Simulation summary

TASK on r2SCAN geometries predicts that the P-4m2 phase of GaAlAs2 with tellurium substituted for 3.12% of its arsenic atoms (6.8×10²⁰ dopants per cm³) (ordered alloy phase, periodic dopants in the neutral charge state, undoped r2SCAN lattice vectors, spin-orbit effects omitted) (remark: not checked against measurements) has a height of the zone-center valley above the bottom of the conduction band in the pure host of 0.160 eV, a Gamma-valley energy shift with respect to the CB edge due to doping of -0.004 eV, a conduction valley energy at k = 0.94·M (from Γ) relative to the CBM in the undoped host of 0.352 eV and a doping-induced change in the energy of the electron valley at 0.94 along the Γ→M line above the conduction band edge of -0.021 eV.
TASK on r2SCAN geometries predicts that Ge (Fd-3m) with Se on 0.781% of the Ge sites (3.4×10²⁰ cm⁻³) (periodic array of neutral dopants, at the undoped r2SCAN lattice, no spin-orbit coupling, conduction band edge taken at L) (remark: not checked against measurements; its carriers are neither clearly free nor bound) has a height of the zone-center valley above the bottom of the conduction band in the pure host of -0.077 eV, a Gamma-valley energy shift with respect to the CB edge due to doping of -0.006 eV, an undoped-host conduction valley offset from the CBM at 0.81 along Γ→X of 0.439 eV and a doped-minus-undoped energy of the conduction valley at fraction 0.81 along Γ–X, each referenced to its own band edge of 0.099 eV.
r²SCAN predicts that GaAlAs2 (P-4m2) with C on 12.5% of the Al sites (1.4×10²¹ cm⁻³) (ordered alloy, periodic array of neutral dopants, at the undoped r2SCAN lattice, no spin-orbit coupling) (remark: not checked against measurements) has a height of the zone-center valley above the bottom of the conduction band in the pure host of 0.074 eV, a conduction valley energy at k = 0.94·M (from Γ) relative to the CBM in the undoped host of 0.303 eV and a doping-induced change in the energy of the electron valley at 0.94 along the Γ→M line above the conduction band edge of 0.048 eV.
r²SCAN predicts that GaAlAs2 (P-4m2) with Si on 12.5% of the Al sites (1.4×10²¹ cm⁻³) (ordered alloy, periodic array of neutral dopants, at the undoped r2SCAN lattice, no spin-orbit coupling) (remark: not checked against measurements) has a height of the zone-center valley above the bottom of the conduction band in the pure host of 0.074 eV, a Gamma-valley energy shift with respect to the CB edge due to doping of -0.059 eV, a conduction valley energy at k = 0.94·M (from Γ) relative to the CBM in the undoped host of 0.303 eV and a doping-induced change in the energy of the electron valley at 0.94 along the Γ→M line above the conduction band edge of -0.007 eV.
TASK on r2SCAN geometries gives GaAlAs2 (P-4m2) with Zn on 3.12% of the Ga sites (3.4×10²⁰ cm⁻³) (ordered alloy, periodic array of neutral dopants, at the undoped r2SCAN lattice, no spin-orbit coupling) (remark: not checked against measurements) a height of the zone-center valley above the bottom of the conduction band in the pure host of 0.161 eV, a Gamma-valley energy shift with respect to the CB edge due to doping of -0.003 eV, a conduction valley energy at k = 0.94·M (from Γ) relative to the CBM in the undoped host of 0.354 eV and a doping-induced change in the energy of the electron valley at 0.94 along the Γ→M line above the conduction band edge of -0.009 eV.
r²SCAN gives P-4m2 GaAlAs2 doped with 1.4×10²¹ cm⁻³ Mg (12.5% of the Ga sites) (ordered alloy phase, periodic dopants in the neutral charge state, undoped r2SCAN lattice vectors, spin-orbit effects omitted) (remark: not checked against measurements) a height of the zone-center valley above the bottom of the conduction band in the pure host of 0.074 eV, a Gamma-valley energy shift with respect to the CB edge due to doping of 0.026 eV, a conduction valley energy at k = 0.94·M (from Γ) relative to the CBM in the undoped host of 0.303 eV and a doping-induced change in the energy of the electron valley at 0.94 along the Γ→M line above the conduction band edge of -0.096 eV.